DFT results

amorphous InGaZnO4 of low density (5.24 g/cm³), O atom (bonded to 1 In and 2 Zn at 1.86 to 2.11 Å), defect-free, quenched sample 3 by HSE06 on r2SCAN geometries (remark: such values missed their lab check; a learned potential made the glass) -> quadrupole coupling C_Q of ¹⁷O 3.79 MHz